DFT results

Sc4AuCuAgCd (R-3m), 2 + 2 superlattice
functional: SevenNet-0 (machine-learned potential)
C44: 10.80 GPa
Poisson's ratio (Hill): 0.435
aggregate compressional wave velocity VP: 3.724 km s⁻¹
polycrystalline transverse sound velocity: 1.263 km s⁻¹
Debye temperature (elastic): 157.6 K

Zr4CoPt (I422)
functional: PET-OMat-S (machine-learned potential)
C44: 28.56 GPa
Poisson's ratio (Hill): 0.430
aggregate compressional wave velocity VP: 4.114 km s⁻¹
polycrystalline transverse sound velocity: 1.443 km s⁻¹
Debye temperature (elastic): 181.5 K

PuGaSn (P6/mmm), 1 + 1 superlattice
functional: PET-OMat-S (machine-learned potential)
C44: 39.10 GPa
Poisson's ratio (Hill): 0.364

Hf2GaC (R-3m)
functional: PET-MAD-S 1.6 (machine-learned potential)
C44: 73.17 GPa
Poisson's ratio (Hill): 0.218
aggregate compressional wave velocity VP: 4.844 km s⁻¹
polycrystalline transverse sound velocity: 2.910 km s⁻¹
Debye temperature (elastic): 378.7 K

Zr2TaVN2 (P4mm)
functional: PET-OMat-S (machine-learned potential)
C44: 106.6 GPa
maximum zone-centre vibrational frequency of the computational cell: 533.5 cm^-1
Poisson's ratio (Hill): 0.274
aggregate compressional wave velocity VP: 6.247 km s⁻¹
polycrystalline transverse sound velocity: 3.487 km s⁻¹
Debye temperature (elastic): 483.2 K

SrPbH2O2ClBr (P3m1), 1 + 1 superlattice
functional: MACE-MPA-0 (machine-learned potential)
C44: 10.67 GPa
maximum zone-centre vibrational frequency of the computational cell: 3647 cm^-1
Poisson's ratio (Hill): 0.332
aggregate compressional wave velocity VP: 3.508 km s⁻¹
polycrystalline transverse sound velocity: 1.760 km s⁻¹
Debye temperature (elastic): 215.4 K

NbW2Al (P4/mmm)
functional: PET-MAD-S 1.6 (machine-learned potential)
C44: 134.6 GPa
Poisson's ratio (Hill): 0.329
aggregate compressional wave velocity VP: 5.132 km s⁻¹
polycrystalline transverse sound velocity: 2.592 km s⁻¹
Debye temperature (elastic): 343.6 K

VTe2 (P-3m1)
functional: r2SCAN+D3(BJ)
C44: -6.56 GPa
maximum site-projected spin moment: 1.634 μ_B

W2Ag2CuAl3 (P4mm)
functional: PET-MAD-S 1.6 (machine-learned potential)
C44: 40.14 GPa
Poisson's ratio (Hill): 0.343
aggregate compressional wave velocity VP: 4.885 km s⁻¹
polycrystalline transverse sound velocity: 2.386 km s⁻¹
Debye temperature (elastic): 322.7 K

Co4Al4GaGe (P-3m1), 1 + 1 superlattice
functional: SevenNet-l3i5 (machine-learned potential)
C44: 68.55 GPa
Poisson's ratio (Hill): 0.309
aggregate compressional wave velocity VP: 6.436 km s⁻¹
polycrystalline transverse sound velocity: 3.384 km s⁻¹
Debye temperature (elastic): 471.7 K

Mn6O (P-31m)
functional: MACE-MPA-0 (machine-learned potential)
C44: 60.84 GPa
maximum zone-centre vibrational frequency of the computational cell: 456.1 cm^-1
Poisson's ratio (Hill): 0.234
aggregate compressional wave velocity VP: 5.115 km s⁻¹
polycrystalline transverse sound velocity: 3.016 km s⁻¹
Debye temperature (elastic): 384.7 K

CaMg2S3 (P-3m1)
functional: PET-OMat-S+D3(BJ) (machine-learned potential)
C44: 55.41 GPa
Poisson's ratio (Hill): 0.228
aggregate compressional wave velocity VP: 7.218 km s⁻¹
polycrystalline transverse sound velocity: 4.284 km s⁻¹
Debye temperature (elastic): 531.5 K

Ba3PtAu8 (R-3m)
functional: PET-OMat-S (machine-learned potential)
C44: 16.09 GPa
maximum zone-centre vibrational frequency of the computational cell: 143.1 cm^-1
Poisson's ratio (Hill): 0.433
aggregate compressional wave velocity VP: 2.607 km s⁻¹
polycrystalline transverse sound velocity: 0.898 km s⁻¹
Debye temperature (elastic): 105.9 K

Co3Pt (P4/mmm)
functional: EAM (force field)
C44: 96.50 GPa
maximum zone-centre vibrational frequency of the computational cell: 292.0 cm^-1
Poisson's ratio (Hill): 0.366
aggregate compressional wave velocity VP: 4.494 km s⁻¹
polycrystalline transverse sound velocity: 2.064 km s⁻¹
Debye temperature (elastic): 302.6 K

Y2RuZnB (P4/mmm)
functional: MACE-MPA-0 (machine-learned potential)
C44: 13.81 GPa
maximum zone-centre vibrational frequency of the computational cell: 552.1 cm^-1
Poisson's ratio (Hill): 0.328
aggregate compressional wave velocity VP: 4.517 km s⁻¹
polycrystalline transverse sound velocity: 2.285 km s⁻¹
Debye temperature (elastic): 278.9 K

Cr4Mn6AlIn (P4/mmm), 1 + 1 superlattice
functional: MACE-MPA-0 (machine-learned potential)
C44: 104.7 GPa
Poisson's ratio (Hill): 0.208
aggregate compressional wave velocity VP: 5.654 km s⁻¹
polycrystalline transverse sound velocity: 3.434 km s⁻¹
Debye temperature (elastic): 485.9 K